Task: estimate the r2SCAN+rVV10 result for the Li(100)/BaMoO3(100) interface, coincidence cell 3.
Answer: work of separation 1.99 J/m², shortest distance across 1.89 Å and contact potential -0.334 eV

Q: What does r2SCAN+rVV10 give for the Nb3S4(10-10)/fcc Co(110) interface?
A: The work of separation is 2.18 J/m², the shortest distance across is 2.49 Å and the contact potential is -0.873 eV.

Q: What does r2SCAN+rVV10 give for the Pd(111)–MgF2(110) (rutile type) interface (remark: this method failed a lab check: a work of adhesion's change between two substrates)?
A: The work of separation is 0.600 J/m², the work of adhesion (at most twice the metal's surface energy) is 0.596 J/m² and the contact angle is 133 degrees.

Q: What does r2SCAN+rVV10 give for the CuAl2(101)/Ba5Sb4(001) interface (remark: this method failed a lab check: work of separation)?
A: The work of separation is 1.08 J/m².